{"formula": "α-cesium chloride(110) surface", "case": "8.4 Å thick film", "xc": "HSE06 hybrid DFT", "EA [eV]": 0.97}
{"formula": "In3NPSb(11-20) surface", "sg": "P3m1", "case": "8.1 Å thick film", "xc": "DFT (PBEsol)", "EA [eV]": 4.43}
{"formula": "ordered Ge0.5Si0.5O2(100) surface", "sg": "Pmn21", "case": "5.6 Å thick film", "xc": "PBE0@PBE", "EA [eV]": 4.28}
{"formula": "ordered HfS1.5Se0.5", "sg": "Cm", "case": "isolated sheet, 1L nanosheet", "xc": "r2SCAN+rVV10", "EA [eV]": 5.12}
{"formula": "tantala(010) surface", "sg": "Cmmm", "case": "13.1 Å thick film", "expt.": "Ta2O5 (phase not stated): electron affinity 3.3 eV", "xc": "HSE06@PBE", "EA [eV]": 4.06}
{"formula": "ordered GaTe0.5Se0.5", "sg": "R3m", "case": "isolated sheet, 1L nanosheet", "xc": "rVV10", "remark": "doubtful", "EA [eV]": 4.23}
{"formula": "CdSbSe3", "case": "isolated sheet", "xc": "SCAN", "EA [eV]": 4.83}
{"formula": "arsenic selenide", "sg": "C2/m", "case": "isolated sheet, 1L nanosheet", "xc": "PBE+D3(BJ)", "EA [eV]": 4.36}